Simulation summary

Compound  Symmetry  System  Method  Remark  Result
[Sn(NH3)(H2O)4]²⁺(aq)  -  roughly square pyramidal, singlet  ωB97M-V/SMD//B3LYP-D4 with no outer waters  -  Sn-NH3 bond order (Wiberg) 0.48; lowest Sn–OH2 Wiberg bond index 0.20; WBI_max(Sn–OH₂) 0.27
monoclinic ZrO2  No. 14  hafnium interstitial, in the most stable geometry along its diffusion pathway  r2SCAN meta-GGA  a rival form or path lies close; energies and stresses disagree on it; not checked against measurements  relaxation volume ΔV_rel of the +2 charge state, Fermi energy at the valence band edge 15.7 Å3; relaxation volume at charge +2, Fermi level at the bottom of the conduction band 16.0 Å3
a-In-Ga-O (cation ratio In:Ga = 2:1)  -  O atom (neighbours Ga at 1.86 Å (which has 5 O), Ga at 1.87 Å (6 O), In at 2.15 Å (6 O)), sample 4, generated by quenching, no defect introduced, smeared by 1 eV, energy axis anchored to the peak position measured for ZnO  LAK with a full core hole on r2SCAN geometries  not checked against measurements; a learned potential made the glass  oxygen K-edge photoabsorption cross section at peak 1 of 2 0.96 Mb; oxygen K-edge photoabsorption cross section at peak 2 of 2 0.85 Mb
β-Si3N4(0001) with 6.0 NH2 and 6.0 NH per nm²  -  band of the free N-H stretch of hydrogen-bonded NH2 bonded to Hf and Si (the lower in wavenumber of 2 such; one mode per cell) at the reacting site before the step N-H* + N-Hf(NH2)3* → (N)2Hf(NH2)2* + NH3 (earlier: HfCl4 binds at N-H and loses Cl as HCl, then NH3 replaces the grafted group's Cl with NH2, releasing HCl (three times)), 1.5 nm² cell  r2SCAN+rVV10  such values missed their lab check in r2SCAN+rVV10; rough for a hydrogen-bonded group  fundamental frequency in the Morse oscillator model 3318 cm⁻¹
BCl3 on the bare 4H-SiC(11-20) surface  -  coverage 0.93 per nm², reacted: split into BCl2 (on C and Si) and Cl (on Si), 1 B-Cl bond opened  HSE06-D3//r2SCAN+rVV10  the same calculation in r2SCAN+rVV10 missed its lab check; other products may be lower  reactive adsorption energy E_ads vs. gas-phase adsorbate (more negative = stronger binding) -3.69 eV
CH4 on an otherwise clean Ru(10-10) surface  -  molecular adsorption, coverage 1.09 nm⁻²  r2SCAN+rVV10  -  net atoms-in-molecules (Bader) charge on the adsorbate 0.00 e; ΔΦ -0.44 eV
bare Ge(100), with buckled dimers (p(2×2))  -  Cl atom (bonded to Ta; Cl-Ta 2.33 Å; one of 3 alike) of intact adsorbed TaCl5, coverage 0.78 per nm²  r2SCAN ΔSCF on r2SCAN+rVV10 geometries  not checked against measurements; less sure, as electrons probably drifted into a level that the hole pulls down  Cl 2p3/2 BE shift from the 5-atom average of Cl bonded to Ta in gas-phase TaCl5 -2.18 eV; CLS_FS of Cl 2p3/2 with respect to Cl bonded to Ta in gaseous TaCl5, a mean over 5 such atoms -1.84 eV
Sc-doped InAs (F-43m, 5.6×10²⁰ cm⁻³, 3.12% of In sites substituted)  -  neutral dopant repeated periodically, cell clamped at the dopant-free r2SCAN+rVV10 lattice, SO coupling ignored  r2SCAN meta-GGA  not checked against measurements  VBM shift upon doping, with host-core alignment -0.073 eV; retained spectral weight at the valence band maximum (VBM) 95 %; fraction of the valence band edge state on scandium 3.1 %; ΔEC on doping (host-core aligned) 0.098 eV; retained spectral weight at the conduction band minimum (CBM) 95 %; percentage contribution of scandium to the conduction band minimum (CBM) 0.5 %
amorphous Ga-Zn oxide (Ga:Zn = 5:1)  -  O atom (of a hydroxyl; neighbours Ga at 1.88 Å (which has 4 O), Ga at 1.91 Å (5 O); H at 0.997 Å; 1.0 Å from the defect) at interstitial H (charge +1; as a hydroxyl; nearest metals Ga at 2.5 Å, Ga at 2.6 Å, Ga at 2.6 Å, Ga at 2.7 Å and Ga at 3.3 Å), 1 eV broadening, energy scale calibrated to ZnO's measured peak  r2SCAN with half a core hole  such values missed their lab check; a learned potential made the glass; includes a lasting rearrangement of the glass  O K-edge onset energy (σ = 0.25 Mb) 533.80 eV; center of gravity of the O K-edge absorption from 528 to 548 eV 540.73 eV; O K-edge XAS peak position (1st of 3 peaks) 535.6 eV; energy of the 2nd of 3 maxima in the oxygen K-edge X-ray absorption spectrum 538.2 eV; O K-edge absorption peak energy (3rd of 3 peaks) 542.0 eV
interstitial hydrogen near the Si2N2O/Si(001) heterointerface  -  1.3 Å into Si from interface 2, 2 Si bonds at q = +1, 1 Si bonds at q = -1  HSE06 hybrid DFT  one site in one model; this method missed its lab check  thermodynamic charge-state transition energy (+1/-1) from the top of the silicon valence band 0.71 eV; energy from the +1/-1 defect level up to the conduction band minimum of silicon 0.41 eV; (+1/-1) charge transition level above the a-Si2N2O VBM 2.50 eV; trap depth below the conduction band of amorphous Si2N2O, +1/-1 transition 2.51 eV
N(CH3)4⁺-assisted Ge–Si cleavage by aqueous OH⁻ in the GeH(SiH3)2-SiH3 model of SiGe  -  microsolvated by 3 additional H2O, c(preassociated etchant) = 1 mol/L, direct path without an adduct  ωB97M-V/SMD//B3LYP-D4  this method missed its lab check  E_elec(RC) rel. to isolated reactants -29.9 kJ/mol; electronic energy of the first transition state relative to the separated reactants (Ge-O forms, Ge-Si breaks and H transfer) 58.1 kJ/mol; electronic energy of the intermediate (bond cleaved, new group on the center) relative to the separated reactants 46.2 kJ/mol; relative electronic energy of TS2 (H transfer, separated reactants as zero) 69.5 kJ/mol; electronic energy of the product complex relative to the isolated reactants -19.5 kJ/mol
Ni(iPr-amd)2 adsorbed on Ni/Si-terminated NiSi(111) precovered with 7.8 Ni per nm²  -  1.54 nm² cell, iPr-amd: N,N'-diisopropylacetamidinate  rev-vdW-DF2  the surface itself rearranges; close to its periodic image, so may depend on the cell's size  longest nickel-nitrogen bond length in the adsorbate 2.04 Å; longest carbon-nitrogen bond length in the adsorbate 1.51 Å